First-principles data

With DFT-HSE06, we obtain for SrCuIn3 (I4mm) a lowest zone-centre optic mode frequency (negative when imaginary) of 64.44 cm-1. With PET-OMat-S (machine-learned potential), we obtain for ordered In0.5Ga0.5As0.25Sb0.75 (P3m1) a lowest zone-centre optic mode frequency (negative when imaginary) of 22.28 cm-1. Calculations on CaMnIrGe2 (I-4m2) with DFT (LDA) yield a lowest zone-centre optic mode frequency (negative when imaginary) of 103.4 cm-1. With DFT-HSE06, we obtain for Na2NiH4 (I4/mmm) a lowest zone-centre optic mode frequency (negative when imaginary) of 164.8 cm-1.